Calculated properties

Calculations on a Ga atom (bonded to 4 O at 1.78 to 1.86 Å) in amorphous InGaZnO4 of low density (4.75 g/cm³) (defect-free, quenched sample 1) with LAK on r2SCAN geometries (remark: such values missed their lab check; a learned potential made the glass; the sign means little, as η is near 1) yield a NQCC C_Q for Ga-71 of -13.6 MHz.
Calculations on a Ga atom (bonded to 5 O; 3.98 Å from the defect) at interstitial H (charge -1; as a hydroxyl; nearest metals Ga at 2.4 Å, Ga at 2.4 Å, Ga at 2.8 Å, Ga at 3.2 Å and Ga at 3.4 Å) in amorphous Ga$_2$O$_3$ with LAK on r2SCAN geometries (remark: such values missed their lab check; a learned potential made the glass; metals trap two of the electrons, and in HSE06 such forms are almost never as stable as charge +1; includes a lasting rearrangement of the glass) yield a NQCC C_Q for Ga-71 of 22.3 MHz.
With HSE06 on r2SCAN geometries, we obtain for a Ga atom (bonded to 5 O; 3.84 Å from the defect) at an O vacancy (charge +2; the missing O was bonded to 4 In; nearest metals In at 2.1 Å, In at 2.5 Å, In at 2.6 Å, In at 2.7 Å and Zn at 3.6 Å) in amorphous In-Ga-Zn oxide (In:Ga:Zn = 2:1:1) (remark: such values missed their lab check; a learned potential made the glass) a NQCC C_Q for Ga-71 of -13.5 MHz.
Calculations on a Ga atom (bonded to 4 O; 3.72 Å from the defect) at an O vacancy (charge +2; the missing O was bonded to 4 Ga; nearest metals Ga at 2.2 Å, Ga at 2.2 Å, Ga at 2.5 Å, Ga at 2.7 Å and Ga at 3.5 Å) in amorphous In-Ga-O with In:Ga = 1:5 with LAK on r2SCAN geometries (remark: such values missed their lab check; a learned potential made the glass) yield a NQCC C_Q for Ga-71 of -15.7 MHz.
Calculations on a Ga atom (bonded to 4 O; 3.98 Å from the defect) at an O vacancy (charge 0; the missing O was bonded to 1 Ga and 2 Zn; nearest metals Ga at 1.5 Å, Zn at 1.6 Å, Zn at 2.0 Å, Ga at 3.1 Å and Zn at 3.6 Å) in amorphous Ga-Zn-O with Ga:Zn = 1:2 with LAK on r2SCAN geometries (remark: such values missed their lab check; a learned potential made the glass; the sign means little, as η is near 1) yield a NQCC C_Q for Ga-71 of -19.9 MHz.
Calculations on a Ga atom (bonded to 5 O; 3.80 Å from the defect) at an O vacancy holding one H (charge +1; as H on metal; the missing O was bonded to 1 In, 1 Ga and 1 Zn; nearest metals Ga at 1.8 Å, In at 2.1 Å, Zn at 2.5 Å, Ga at 2.8 Å and Zn at 3.4 Å) in amorphous 1:2:1 indium-gallium-zinc oxide with HSE06 on r2SCAN geometries (remark: such values missed their lab check; a learned potential made the glass) yield a NQCC C_Q for Ga-71 of -31.1 MHz.
With LAK on r2SCAN geometries, we obtain for a Ga atom (bonded to 4 O; 3.69 Å from the defect) at interstitial H (charge +1; as a hydroxyl; nearest metals Zn at 2.2 Å, Zn at 2.4 Å, Ga at 2.4 Å, Zn at 2.5 Å and Zn at 2.5 Å) in amorphous In-Ga-Zn oxide (In:Ga:Zn = 1:3:2) (remark: such values missed their lab check; a learned potential made the glass) a NQCC C_Q for Ga-71 of 16.0 MHz.
With LAK on r2SCAN geometries, we obtain for a Ga atom (bonded to 5 O; 3.61 Å from the defect) at an O vacancy holding one H (charge +1; as H on metal; the missing O was bonded to 2 In and 1 Ga; nearest metals Ga at 1.7 Å, In at 2.1 Å, In at 3.3 Å, In at 3.5 Å and Ga at 3.6 Å) in amorphous 2:3:1 indium-gallium-zinc oxide (remark: such values missed their lab check; a learned potential made the glass) a NQCC C_Q for Ga-71 of 21.5 MHz.
Calculations on a Ga atom (bonded to 4 O; to 5 O without the defect; 2.14 Å from the defect) at an O vacancy (charge +2; the missing O was bonded to 1 Ga and 3 Zn; nearest metals Ga at 2.1 Å, Zn at 2.2 Å, Zn at 2.3 Å, Zn at 2.7 Å and Zn at 3.2 Å) in amorphous 2:1:2 indium-gallium-zinc oxide with HSE06 on r2SCAN geometries (remark: such values missed their lab check; a learned potential made the glass; includes a lasting rearrangement of the glass) yield a NQCC C_Q for Ga-71 of -18.5 MHz.
Calculations on a Ga atom (bonded to 4 O at 1.83 to 1.89 Å) in amorphous 1:3:6 indium-gallium-zinc oxide (defect-free, quenched sample 3) with LAK on r2SCAN geometries (remark: such values missed their lab check; a learned potential made the glass) yield a NQCC C_Q for Ga-71 of 15.9 MHz.
With r2SCAN, we obtain for a Ga atom (bonded to 5 O; 2.91 Å from the defect) at interstitial H (charge -1; as a hydroxyl; nearest metals In at 2.7 Å, In at 2.7 Å, Ga at 2.9 Å, In at 3.0 Å and In at 3.0 Å) in amorphous In-Ga oxide (In:Ga = 1:1) (remark: such values missed their lab check; a learned potential made the glass; metals trap two of the electrons, and in HSE06 such forms are almost never as stable as charge +1) a NQCC C_Q for Ga-71 of 20.0 MHz and an asymmetry parameter η of the electric field gradient tensor of 0.45.
Calculations on a Ga atom (bonded to 5 O at 1.84 to 2.13 Å) in amorphous In-Ga-Zn oxide (In:Ga:Zn = 3:1:1) (defect-free, quenched sample 1) with r2SCAN with semicore states (remark: such values missed their lab check; a learned potential made the glass) yield a NQCC C_Q for Ga-71 of -16.4 MHz.